Calculated properties

α-quartz SiO2, Mg–S complex (Mg_Si–S_O), charge 0, atom: S with 1 O at 1.74 Å and 1 Si at 2.16 Å, part of the defect by r2SCAN ΔSCF (remark: such values missed their lab check, which had only other elements) → S 2p XPS chemical shift vs. S on the O site (q = 0) 1.65 eV, S 2p initial-state CLS vs. S_O (q = 0) 1.67 eV, final-state contribution to the S 2p core-level shift relative to S on the O site in charge state 0 -0.02 eV